{"formula": "a 4-atom Nb cluster on bare TiC(100)", "case": "lowest flat-lying form", "xc": "r2SCAN+rVV10", "shortest Nb-Nb distance in the cluster [Å]": 2.54, "d_min(C_surf) [Å]": 2.01, "Q_Bader of the cluster [e]": 1.29, "Hirshfeld net spin population N↑ − N↓ of the cluster [μB]": 0.0, "E_adh (vs. isolated cluster at its as-adsorbed geometry, positive if bound) [eV]": 12.10}
{"formula": "hexagonal Re", "sg": "#194", "case": "vacancy-assisted Cd migration, substitutional on the Re site, paired with V_Re", "xc": "PBEsol on r2SCAN geometries", "remark": "not checked against measurements", "in-plane migration barrier, (001) plane [eV]": 1.88, "E_m (3D), upper bound [eV]": 2.04, "peak energy of the highest impurity–vacancy exchange step, measured from the most strongly bound impurity–vacancy pair [eV]": 1.23, "vacancy–solute binding energy, positive for attraction [eV]": 0.39}
{"formula": "Ru(CH2CHCHCH2)(CO)3* dissociation to Ru(CH2CHCHCH)(CO)3* + H* on CH2CHCHCH2/Ru(0001) with 1.9 CH2CHCHCH2 species/nm²", "case": "A = 1.59 nm²", "xc": "r2SCAN+rVV10//rev-vdW-DF2", "remark": "the same calculation in rev-vdW-DF2 missed its lab check on clean surfaces' barriers", "E_a,app (from the gas-phase reactant) [eV]": -4.30, "change in apparent activation energy relative to the clean surface, both measured from the gas phase [eV]": 0.28}
{"formula": "bare GaN(10-10)", "case": "Si atom (in C2H7Si; bonded to H and 2 C, and to N of the surface) of reacted SiHMe3 (split into C2H7Si (on N) and CH3 (on Ga)), coverage 1.01 per nm²", "xc": "r2SCAN ΔSCF on r2SCAN+rVV10 geometries", "remark": "its lab check passed, but had no case like this; other products may be lower", "Si 2p3/2 binding energy (referenced to the vacuum level of the adsorbate-free surface, calibrated to one measured line) [eV]": 106.06}
{"formula": "zincblende Si0.5Ge0.5", "case": "Ga-on-Si substitution neighboring the Ge vacancy (Ga(Si)–V(Ge)), ordered-alloy cell, N↑ − N↓ equivalent to 1 μB with defect charge 0 and 2 μB with defect charge -1", "xc": "r2SCAN meta-GGA", "remark": "the same atoms are lower as another defect; the spin is unsure", "mass-weighted displacement ΔQ between charge states 0 and -1 [amu^½ Å]": 2.81, "largest atomic displacement between the 0 and -1 charge states [Å]": 0.18}
{"formula": "reaction 1/3 AlH3(N(CH3)3)(g) + 1/4 [CuCl]4(g) → Cu(s) + 1/3 AlCl3(g) + 1/3 N(CH3)3(g) + 1/2 H2(g)", "xc": "rev-vdW-DF2", "remark": "this method missed its lab check, putting depositions too far uphill", "ZPE-uncorrected reaction energy (electronic energies only) [eV]": -1.13, "free energy of reaction, ΔG_r, at 200 °C and a partial pressure of 1 bar for each gas [eV]": -1.43, "free energy of reaction, ΔG_r, at 300 °C and a partial pressure of 1 bar for each gas [eV]": -1.49, "free energy of reaction, ΔG_r, at 400 °C and a partial pressure of 1 bar for each gas [eV]": -1.55}
{"formula": "antipolar orthorhombic (Pbca) Hf0.25Zr0.75O2 with La on 12.5% of the cation sites and compensating vacancies on 3.12% of the O sites", "case": "stress-free, one quasi-random Zr21Hf7La4O62 cell", "xc": "DFT-LDA", "remark": "not checked against measurements; the polar phase is strongly distorted", "total energy difference with respect to the polar Pca2_1 polymorph [meV per formula unit]": 7.0}
{"formula": "a free-standing (0001) film of 7 cation layers cut from wurtzite (P63mc) GaN", "case": "2×2 cell, with 3 × (OH⁻ added on the positive face and H⁺ added on the negative face), doped with 1 Sc for Ga per 35 Å² cell, dopants in the outermost cation layer at the polarization's negative face", "xc": "one-shot HSE06 on r2SCAN+rVV10 orbitals and geometries", "remark": "not checked against measurements", "solution energy (taking up rock-salt ScN and giving off wurtzite GaN) [eV per Sc]": 1.218}